First-principles data

Within PBEsol, Nb4P4Se3S [C2] is found to have an energy of mixing from NbPSe and NbPS in the Immm structure of 7.568 meV/atom. Within PET-MAD-S 1.6 (machine-learned potential), Nb2P2SeS [Imm2] is found to have an energy of mixing from NbPSe and NbPS in the Immm structure of 15.79 meV/atom.